When Sr2SeS [R-3m] is calculated with DD-RSH-CAM with spin-orbit coupling, the computed excess of the least direct gap over the band gap by DD-RSH-CAM is 0.63 eV.

When RaBaSiSeS3 [Pnma] is calculated with DD-RSH-CAM with spin-orbit coupling, the computed excess of the least direct gap over the band gap by DD-RSH-CAM is 0.00 eV.

We ran DD-RSH-CAM with spin-orbit coupling on Cs2ZnPb [Cmcm] and found that its computed excess of the least direct gap over the band gap by DD-RSH-CAM is 0.13 eV.

When K3As [P63/mmc] is calculated with DD-RSH-CAM with spin-orbit coupling, the computed excess of the least direct gap over the band gap by DD-RSH-CAM is 0.00 eV.

We ran DD-RSH-CAM with spin-orbit coupling on ScHBrCl [P63mc] and found that its computed excess of the least direct gap over the band gap by DD-RSH-CAM is 0.13 eV.

We ran DD-RSH-CAM with spin-orbit coupling on AgGaSiS4 [I-4] and found that its computed excess of the least direct gap over the band gap by DD-RSH-CAM is 0.30 eV.

We ran DD-RSH-CAM on orthorhombic SiP2 [Pnma] and found that its computed excess of the least direct gap over the band gap by DD-RSH-CAM is 0.00 eV.

When K2PbO3 [Cmc21] is calculated with DD-RSH-CAM with spin-orbit coupling, the computed excess of the least direct gap over the band gap by DD-RSH-CAM is 0.00 eV.